With r²SCAN, we obtain for TiB [Cmcm] a B–B nearest-neighbor distance of 1.82 Å and a first-neighbor distance r(Ti–B) of 2.35 Å.
Calculations on orthorhombic CH₂N₅Rb [Pnma, #62] with r²SCAN+rVV10 yield a first-neighbor distance r(N–H) of 1.02 Å, a N–N nearest-neighbor distance of 1.30 Å, a first-neighbor distance r(C–N) of 1.34 Å and a first-neighbor distance r(Rb–N) of 3.06 Å.
With r²SCAN, we obtain for orthorhombic Co₅Fe₃ [Fmmm, #69] a Co–Co nearest-neighbor distance of 2.45 Å and a first-neighbor distance r(Fe–Co) of 2.45 Å.
With r²SCAN, we obtain for tetragonal Al₃Co₄Ta [I4/mmm, #139] a first-neighbor distance r(Co–Al) of 2.48 Å and a first-neighbor distance r(Ta–Co) of 2.52 Å.
Calculations on GdRhBr6 [C2] with r²SCAN+rVV10 yield a first-neighbor distance r(Rh–Br) of 2.51 Å and a first-neighbor distance r(Gd–Br) of 2.81 Å.
With r²SCAN+U, we obtain for trigonal TiCrLaO₆ [P-31c, #163] a first-neighbor distance r(Cr–O) of 1.86 Å, a first-neighbor distance r(Ti–O) of 1.95 Å and a first-neighbor distance r(La–O) of 2.44 Å.
With r²SCAN+rVV10, we obtain for Cs4InBr6 [P4/mnc] a first-neighbor distance r(In–Br) of 2.84 Å and a first-neighbor distance r(Cs–Br) of 3.56 Å.
Calculations on TiCd [P4/nmm] with r²SCAN yield a Cd–Cd nearest-neighbor distance of 2.87 Å and a Ti–Ti nearest-neighbor distance of 2.87 Å.